Within r²SCAN, a neutral C vacancy (next to 3 Mo and 3 Zr) in Zr2Ta2MoC5 in C2/m (30-atom cell) is found to have a DOS within ~0.4 eV of EF of 0.323 states/eV per atom.
Within r2SCAN-L, Si substituting for Al (next to 4 Al and 8 Ti) in Ti3TaAl4 in P4/mmm (1 in 16) is found to have a DOS within ~0.4 eV of EF of 0.720 states/eV per atom.
TaS2 in R-3m was studied in optB88-vdW, where its DOS within ~0.4 eV of EF equals 0.480 states/eV per atom.
Within BEEF-vdW, Au replacing Ni in TiCoNiCu in Pmmm (1 of 8 replaced) is found to have a DOS within ~0.4 eV of EF of 0.668 states/eV per atom.